First-principles data

[TPSS] hexagonal MoN (molybdenum mononitride) [No. 189]: electronic density of states near the Fermi level (within about 0.2 eV) = 0.815 states/eV per atom
[revPBE] FeNiB8 [C2/m]: electronic density of states near the Fermi level (within about 0.2 eV) = 0.480 states/eV per atom, DOS spin polarization near EF = -18.64 %, largest atomic spin magnetic moment = 0.370 μ_B
[DFT (LDA)] orthorhombic nickel monosilicide [No. 62], (001) in-plane biaxial strain of -1.6%: electronic density of states near the Fermi level (within about 0.2 eV) = 0.282 states/eV per atom
[DFT-PBEsol] monoclinic Pd3Zn3SnGe [No. 6], (001) in-plane biaxial strain of +3.6%: electronic density of states near the Fermi level (within about 0.2 eV) = 0.325 states/eV per atom, E_strained − E_unstrained = 15.21 meV per atom, half-trace of the in-plane stress tensor (compression negative) = 4.584 GPa
[SCAN] hexagonal ReWSe2Te2 [No. 187]: electronic density of states near the Fermi level (within about 0.2 eV) = 0.371 states/eV per atom
[SCAN] Sc3InB [Pm-3m], on the lattice of Sc3InN: electronic density of states near the Fermi level (within about 0.2 eV) = 0.780 states/eV per atom
[DFT-PBEsol] AuIn2Sn2 [I4/mmm]: electronic density of states near the Fermi level (within about 0.2 eV) = 0.424 states/eV per atom
[DFT-PBE] PbSnTe2 [Pmma] (remark: doubtful): electronic density of states near the Fermi level (within about 0.2 eV) = 0.090 states/eV per atom
[DFT-PBE] B2 CoFe [No. 221]: electronic density of states near the Fermi level (within about 0.2 eV) = 0.720 states/eV per atom, average Fermi velocity = 3.878 10⁵ m/s, DOS spin polarization near EF = -56.55 %, largest atomic spin magnetic moment = 2.750 μ_B [experiment: ordered moment = 2.9 μB (for Fe, ordered alloy, neutron diffraction and magnetometer)]
[DFT-r2SCAN] ThCr2Si2-type BaCo2As2: electronic density of states near the Fermi level (within about 0.2 eV) = 0.543 states/eV per atom, DOS spin polarization near EF = 30.72 %, largest atomic spin magnetic moment = 0.653 μ_B
[LDA (VWN)] trigonal HfSeTe [No. 156]: electronic density of states near the Fermi level (within about 0.2 eV) = 0.239 states/eV per atom, average Fermi velocity = 4.290 10⁵ m/s
[DFT-r2SCAN] cubic NaPt2 [No. 227], using the CaPt2 cell parameters: electronic density of states near the Fermi level (within about 0.2 eV) = 0.397 states/eV per atom
[r²SCAN+D3(BJ)] hexagonal MoRu3 [No. 194]: electronic density of states near the Fermi level (within about 0.2 eV) = 0.885 states/eV per atom
[DFT (LDA)] monoclinic TaSnSe4 [No. 10]: electronic density of states near the Fermi level (within about 0.2 eV) = 0.435 states/eV per atom
[vdW-DF-C09] orthorhombic HfZrW2Mo2 [No. 44], (001) in-plane biaxial strain of +1.5%: electronic density of states near the Fermi level (within about 0.2 eV) = 0.499 states/eV per atom, E_strained − E_unstrained = 7.190 meV per atom, half-trace of the in-plane stress tensor (compression negative) = 4.119 GPa
[DFT-PBEsol] tetragonal AlCu [No. 123]: electronic density of states near the Fermi level (within about 0.2 eV) = 0.309 states/eV per atom, average Fermi velocity = 9.540 10⁵ m/s
[DFT-PBEsol] orthorhombic Nb3Mo3PtAl [No. 25], -3% axial strain in the [100] direction: electronic density of states near the Fermi level (within about 0.2 eV) = 1.111 states/eV per atom, E_strained − E_unstrained = 17.97 meV per atom, uniaxial stress σ (positive in tension) = -12.08 GPa
[DFT-PBEsol] tetragonal TiNiSi2 [No. 123], (001) in-plane biaxial strain of -2%: electronic density of states near the Fermi level (within about 0.2 eV) = 0.500 states/eV per atom, average Fermi velocity = 4.185 10⁵ m/s, E_strained − E_unstrained = 10.49 meV per atom, half-trace of the in-plane stress tensor (compression negative) = -6.375 GPa
[optB88-vdW] Ag2InAl3 [Fmm2]: electronic density of states near the Fermi level (within about 0.2 eV) = 0.377 states/eV per atom
[DFT (LDA)] Pb2BiTaO6 [P4/mmm]: electronic density of states near the Fermi level (within about 0.2 eV) = 0.170 states/eV per atom
[PW91] cubic Ti (titanium) [No. 229]: electronic density of states near the Fermi level (within about 0.2 eV) = 2.159 states/eV per atom, average Fermi velocity = 3.138 10⁵ m/s
[optB88-vdW] orthorhombic Zr5Nb [No. 47]: electronic density of states near the Fermi level (within about 0.2 eV) = 1.472 states/eV per atom
[RPBE] Ni4Si3Ge [Pm], -0.75% biaxial strain in the (010) plane: electronic density of states near the Fermi level (within about 0.2 eV) = 0.288 states/eV per atom
[revPBE] orthorhombic YZnSn [No. 74], using the YZnPb cell parameters: electronic density of states near the Fermi level (within about 0.2 eV) = 0.721 states/eV per atom